Computed values

Crystal & Space group & Case & Functional & Remark & Result & experiment \\
\hline
ordered Sn0.5Si0.5O2(010) & Cmmm & d_slab = 12.9 Å & PBEsol & - & mean distance to the nearest neighbour 1.853 Å; distance between the film's outermost nuclei 12.13 Å; shortest distance between two atoms 1.754 Å & - \\
MgScAlO4 & R3m & - & LDA & - & volume 10.5 Å³ per atom & - \\
BiSbSTe2 & R3m & sheet, 1 layer & LDA & doubtful & electron affinity 4.34 eV & - \\
A-La2O3 & - & F replacing O (F_O) (6-fold site), -1% equibiaxial strain parallel to (0001), F doping level 11.1% & PBE+D3(BJ) & doubtful & net spin moment of the cell 0.000 μB; largest spin moment on one atom 0.000 μB & - \\
SnGe2SiO8 & Cmm2 & neutral Ge vacancy (site 1 of 2), 24-atom cell, from the pure elements & TPSS & doubtful: it includes the strain energy of another functional's geometry & formation energy 10.43 eV & - \\
ordered In0.4Ga0.6As & F222 & - & PBEsol & - & theoretical gap between filled and empty levels 0.000 eV & - \\
PbBr2 & - & two-dimensional crystal & r2SCAN+rVV10 & - & electron affinity 4.06 eV & - \\
monoclinic InSe & - & two-dimensional crystal, thickness 1 layer & r2SCAN+D3(BJ) & - & mean electron effective mass 0.32 electron masses & - \\
Si5C & P3m1 & - & PBEsol & - & density of states within about 0.4 eV of the Fermi level 0.113 states/eV per atom & - \\
ZrTi2C & P6_3/mmc & P replacing C (P_C), 25% P substitution & PBE & - & density of states within about 0.4 eV of the Fermi level 0.897 states/eV per atom & - \\
Ga2S2Te & I41md & neutral S vacancy, 30-atom cell, from the pure elements & PBE & - & formation energy 2.10 eV & - \\
SnGeSi & P3m1 & - & PBEsol & - & density of states within about 0.4 eV of the Fermi level 0.073 states/eV per atom & - \\
In2BiP & P4mm & - & PET-MAD-S 1.6 (machine-learned potential) & doubtful: it relaxed to a cell whose proportions differ from the given one's by over 8% & volume 27.6 Å³ per atom & - \\
rock-salt SrO(001) & Fm-3m & d_slab = 7.8 Å & r2SCAN & - & electron affinity 0.92 eV & SrO (Fm-3m): electron affinity = 1 eV \\
Al3PAs2 & Imm2 & Ge substituting for As, 1 in 10 & r2SCAN+SOC & doubtful: it includes the strain energy of another functional's geometry & substitution energy 2.34 eV & - \\
TiSnSSe3 & Pm & two-dimensional crystal, thickness 1 layer & rev-vdW-DF2 & - & work function 5.90 eV & - \\
delafossite CuGaO2 & R-3m & (11-20) surface, 5.9 Å film & r2SCAN & - & ionization potential 4.82 eV & - \\
PdCoO2 delafossite & - & - & r2SCAN & - & formation energy -1.08 eV per atom & - \\
HfZrTi2O8 & Imm2 & - & PBEsol & - & formation energy -3.32 eV per atom & - \\
CaMgTe2 & P3m1 & neutral native Mg interstitial (Mg_i), biaxially strained by +1.2% in the (0001) plane, supercell of 36 atoms, pure-element chemical potentials & PBEsol & - & formation energy 1.13 eV & - \\
ullmannite-type PdSbS(001) & - & d_slab = 12.5 Å & r2SCAN+rVV10 & - & ionization potential 5.01 eV & - \\
TiVO4 & Pc & - & PBEsol & - & volume 10.0 Å³ per atom & - \\
L12 HfIr3 & - & neutral O in an interstitial position (O_i), 32 atoms/cell & MS2 & - & density of states within about 0.4 eV of the Fermi level 0.618 states/eV per atom & - \\
AuSn & - & film with its surfaces parallel to the (10-10) planes, with a thickness of about 12 Å & optB88-vdW & - & theoretical band gap 0.00 eV & - \\